Within hybrid DFT (HSE06), ordered Sn0.25Ge0.5Si0.25S2 in P2 is found to have a bulk modulus K of 21 GPa. Within r2SCAN+rVV10, a (100) slab of ordered Hf0.5Ti0.5C in Pmmn (film 9.5 angstroms in thickness) (remark: doubtful: it includes the strain energy of another functional's geometry) is found to have a surface formation energy of 4.06 J m-2. ordered Hg0.2Zn0.7Cd0.1S0.4Se0.6 in Cm was studied in DFT (PBEsol), where its average volume per atom equals 22.9 Å³/atom. Within DFT (r2SCAN), a (100) slab of Ti-Ni-Al compound Ti2NiAl in I4/mmm (film 6.2 angstroms in thickness) is found to have a DOS near E_F (about ±0.2 eV) of 1.119 states/eV per atom. A (10-10) slab of zirconium germanide (Zr2Ge) in P-62m (film 19.2 angstroms in thickness) was studied in DFT (LDA), where its DOS near E_F (about ±0.2 eV) equals 0.851 states/eV per atom. Within r2SCAN+SOC, a (101) slab of V-Mo-Ir compound VMo4Ir5 in P4/mmm (film 10.8 angstroms in thickness) is found to have a WF of 4.43 eV. Within HSEsol, the point defect V_In[0] (site 2 of 3) in Sr-Au-In compound Sr2AuIn3 in Cm (24 atoms/cell) is found to have a DOS near E_F (about ±0.4 eV) of 0.446 states/eV per atom. The point defect Bi_Te in AgSrTeF in P4/nmm (1 out of 8) was studied in MACE-MPA-0 (machine-learned potential), where its substitution energy E_sub equals 1.40 eV. Within DFT (PBEsol), the (100) surface of Au3AgIn5 in I-4m2 (4.6 Å film) is found to have a WF of 4.34 eV. Within DFT (PBEsol), a neutral Sb interstitial in In3AlP3Sb in Pm (32-atom cell, from the pure elements) is found to have a defect formation energy of 2.69 eV. A (100) slab of Ru2CaCP in Cmcm (film 7.5 angstroms in thickness) was studied in DFT (PBEsol), where its surface formation energy equals 1.87 J m-2. The point defect I_i[0] in NiNaO6I in P312 (27-atom cell, chemical potentials of the pure elements) was studied in DFT (PBEsol), where its defect formation energy equals 2.44 eV. Within hybrid DFT (HSE06), a (110) slab of CuGeP2 in I-42d (film 3.7 angstroms in thickness) is found to have a WF of 5.54 eV. Within optPBE-vdW, the Hf-Ti-Pt compound Hf2TiPt9 in P4/mmm is found to have a DOS near E_F (about ±0.4 eV) of 0.459 states/eV per atom. Within hybrid DFT (HSE06), a (11-20) slab of TlYGeBr6 (about 14 Å thick, orientation given in the ordered crystal's axes, with chlorine in place of the outermost bromine) is found to have a computed VBM–CBM gap of 4.16 eV. A (110) slab of Ti-Co-Al compound TiCo3Al2 in P4/mmm (film 8.2 angstroms in thickness) was studied in MACE-MPA-0 (machine-learned potential), where its surface formation energy equals 1.88 J m-2.